cubic urania by r2SCANh (remark: in its own antiferromagnetic order) -> total magnetic moment per atom 0.00 μB/atom
calcite-type manganese carbonate by SCAN (remark: in its own antiferromagnetic order) -> total magnetic moment per atom 0.00 μB/atom
L12 Mn3Ir (Pm-3m) by vdW-DF2 -> total magnetic moment per atom 0.40 μB/atom
cerium tritelluride (Cmcm) by optB86b-vdW -> total magnetic moment per atom 0.15 μB/atom
C14 Laves phase Fe₂Ta by LDA -> total magnetic moment per atom 0.09 μB/atom
B27-titanium monoboride by B3LYP -> total magnetic moment per atom 0.00 μB/atom
C15 NbCo2 (Fd-3m) by MS2 (remark: in its own antiferromagnetic order) -> total magnetic moment per atom 0.00 μB/atom
pyrite-type RhSe2 (Pa-3) by OFR2 -> total magnetic moment per atom 0.00 μB/atom
BaGd2ZnO5 (Pnma) by GGA-PBEsol -> total magnetic moment per atom 0.00 μB/atom
alpha-sodium iridate by LAK -> total magnetic moment per atom 0.17 μB/atom
FeGe2 (I4/mcm) by PBE0 (remark: in its own antiferromagnetic order) -> total magnetic moment per atom 0.00 μB/atom
γ′-Ni3Al (Pm-3m) by BLYP -> total magnetic moment per atom 0.18 μB/atom; vs measured: saturation moment per atom = 0.0575 μB (L12)
terbium iron garnet (Ia3̄d) by optB86b-vdW (remark: 4f moments left out) -> total magnetic moment per atom 0.25 μB/atom; vs measured: saturation moment per atom = 0.91 μB (garnet, saturation moment at 0 K)
half-Heusler BiGdPd by HSE06+D3 (remark: in its own antiferromagnetic order) -> total magnetic moment per atom 0.00 μB/atom
AsCeRh (Pnma) by rev-vdW-DF2 -> total magnetic moment per atom 0.00 μB/atom
inverse spinel magnesium ferrite (Imma) by AM05 -> total magnetic moment per atom 0.03 μB/atom; vs measured: MgFe2O4 (spinel, Fd-3m): saturation moment per atom = 0.157 μB